DFT results

Bi2In3Ag3 [Pm], (001) in-plane biaxial strain of -1% by DFT-r2SCAN => lattice parameter a 5.610 angstrom, b 4.508 angstrom, c-axis lattice parameter 8.040 angstrom, ρ_calc 9.102 g/cm3, mean nearest-neighbour distance 2.911 angstrom, minimum first-shell coordination distance d_min of Ag 2.833 angstrom
HfSiTe [P4/nmm], uniaxially strained by +1.5% along [110] by PBE+D3(BJ) => lattice parameter a 3.671 angstrom, c-axis lattice parameter 9.308 angstrom, ρ_calc 8.848 g/cm3, mean nearest-neighbour distance 2.745 angstrom, minimum first-shell coordination distance d_min of Te 2.884 angstrom, maximum first-shell Te–neighbour separation r_max 2.914 angstrom; vs expt.: unstrained HfSiTe (P4/nmm): a = 3.67, c = 9.73 Å, density 8.47 g/cm³ (calculated from lattice parameters)